* InTi3O (Cmcm, No. 63), (1 3 1) surface: r2SCAN surface formation energy 1.73 J m⁻²
* NaN3 (Pnnm, No. 58): r2SCAN average volume per atom 13.9 Å3/atom
* Zn2GeAs2I2 (P-4m2, No. 115): r2SCAN+rVV10 G-modulus 18 GPa, Young modulus 44 GPa
* TaHfInO6 (P4_2nm, No. 102): r2SCAN E_f -2.98 eV/atom
* Ga8Ge2O15 (C2/m, No. 12), (1 0 -1) surface: r2SCAN surface formation energy 0.50 J m⁻²
* CuBS2 (R3c, No. 161): r2SCAN high-frequency dielectric constant ε_∞ (r2SCAN) 6.87
* Mg6GaSi2 (P-3m1), (01-12) surface: r2SCAN surface formation energy 0.81 J m⁻²
* CoBO3 (R-3c, No. 167): r2SCAN+U E_f -1.88 eV/atom
* GaNdSrO4 (Cmcm, No. 63): HSE06 (remark: 4f levels left out) theoretical VBM–CBM gap 4.83 eV
* ScHgCsSe3 (P2_1/m, No. 11): HSEsol (remark: without LO-TO splitting) highest-frequency Γ mode without LO–TO splitting 266 cm^-1
* Hf2CN (Fd-3m, No. 227): r2SCAN E_f -1.58 eV/atom
* MgAs2Te2Se2 (R-3m): r2SCAN+rVV10 average volume per atom 25.2 Å3/atom